We ran DFT-r2SCAN on tetragonal Ag₂Ni₂Pt₃ in I4/mmm, no. 139 and found that its ΔHf is -0.08 eV/atom. We ran DFT-PBEsol on rhombohedral Hf₃N₆Ti₂ in R-3m, no. 166 and found that its ΔHf is -1.69 eV/atom. We ran DFT-r2SCAN on triclinic Ag₂CsTe₂ in P-1, no. 2 and found that its ΔHf is -0.53 eV/atom. We ran DFT-r2SCAN on tetragonal BaKO₆ScW in P4₂/mmc, no. 131 and found that its ΔHf is -3.00 eV/atom.